DFT results

According to ωB97X-D3(BJ), gaseous Cr(CO)4(SMe2)⁻ (doublet, anion of: tetracarbonyl(dimethyl sulfide)chromium) has a max. bond angle C-Cr-S of 172 degrees.